We ran Slack's formula on r2SCAN's elastic constants on Mg4Zr13O30 (space group P-1) and found that its lattice thermal conductivity at 300 K by Slack's formula is 2.7 W/(m K).
When phenacite (beryllium orthosilicate) is calculated with Slack's formula on r2SCAN's elastic constants, the lattice thermal conductivity at 300 K by Slack's formula is 9.4 W/(m K).
When Zn2SiS2 (space group R3m) is calculated with Slack's formula on r2SCAN's elastic constants, the lattice thermal conductivity at 300 K by Slack's formula is 6.5 W/(m K).
We ran Slack's formula on r2SCAN's elastic constants on Li6C3Cl2 (space group P21/c) and found that its lattice thermal conductivity at 300 K by Slack's formula is 2.2 W/(m K).
We ran Slack's formula on r2SCAN+rVV10's elastic constants on CsRbInSb2 (space group Pnma) and found that its lattice thermal conductivity at 300 K by Slack's formula is 0.1 W/(m K).
We ran Slack's formula on r2SCAN+rVV10's elastic constants on Mg3W3Si4O10S6F2 (space group Cm) and found that its lattice thermal conductivity at 300 K by Slack's formula is 1.6 W/(m K).
When yttrium orthoscandate (space group P63cm) is calculated with Slack's formula on r2SCAN's elastic constants, the lattice thermal conductivity at 300 K by Slack's formula is 5.7 W/(m K). In experiments on YScO3 (cubic sesquioxide, Ia-3), the thermal conductivity is 4.1 W/(m K) (single crystal, undoped).
We ran Slack's formula on r2SCAN+U's elastic constants on AlTi(BO3)2 (space group R-3) and found that its lattice thermal conductivity at 300 K by Slack's formula is 21.3 W/(m K).
We ran Slack's formula on r2SCAN's elastic constants on LaScP2O2N4 (space group C2/c) and found that its lattice thermal conductivity at 300 K by Slack's formula is 12.7 W/(m K).